Simulation summary

* BiNb3 (100) (space group No. 223): r2SCAN (remark: on (100), next to Nb) r²SCAN barrier height ΔE‡ for dissociating adsorbed CH4 0.45 eV, r2SCAN E_act for surface dissociation of CH4 (gas-phase initial state) 0.274 eV, r2SCAN energy of CH4 fragments coadsorbed on neighboring sites -0.62 eV, r2SCAN TS energy for CH4 dissociation relative to the gas-phase molecule and clean surface 0.27 eV
* AlCo2Lu2 (space group No. 71), double counting: fixed, kelvin: 600: r2SCAN+DMFT at 600 K with a fixed double counting magnetic-ion share of the DMFT DOS at the gap edge where that share is smaller (0 if gapless or if a wide band sets the gap) 0.00 %
* NiTa2Ge (001) (space group No. 11), spin polarisation off: r2SCAN WF 3.94 eV
* Ta4Sr3O12F2 (space group No. 166): r2SCAN mean atomic volume 14.0 Å3/atom
* Ca3MoO6 (space group P21/c), (11-1) surface: r2SCAN surface energy γ 1.09 J m⁻²
* Hf4BC3 (space group No. 221): r2SCAN theoretical density 12.32 g/cc, E_compound − E_competing phases 139 meV/atom, cohesive energy per atom 7.77 eV per atom, DOS at E_F 0.24 per eV per atom
* Na3Au2Pb (space group Fmm2): r2SCAN minimum swap energy ΔE_swap over pairs of unlike atoms 0.47 eV
* InSrGeH (space group No. 156): HSE06 theoretical bandgap energy 0.94 eV